Simulation summary

| Compound | System | Theory | Remark | Shortest O-Zr bond distance [Å] | max. O-Zr bond distance [Å] | O–Hf bond length to the adsorbate [Å] |
|---|---|---|---|---|---|---|
| hydroxylated monoclinic ZrO$_2$(001) surface (7.5 bridging OH/nm²) | surface O atom (bonded to 2 Zr, and to Hf of the adsorbate; 0.3 Å below the adsorbate-free surface's top heavy atom) beside the adsorbed product of the step O-Hf(C5H5)(NMe2)2* + H2O → O-Hf(C5H5)(NMe2)(OH)* + HNMe2 (earlier: HfCp(NMe2)3 binds at O-H and loses NMe2 as HNMe2), coverage = 0.93/nm2 | r2SCAN+rVV10 | the product may have lower forms | 2.02 | 2.11 | 2.26 |